Q: What does r2SCAN give for Ag4NiCo in #123?
A: The magnetic moment is 0.4 μB/atom.